Computed values

At the r2SCAN+rVV10 level, monoclinic Li2MgO4Ti (P2/m, no. 10) shows a formation energy per atom of -2.90 eV atom⁻¹.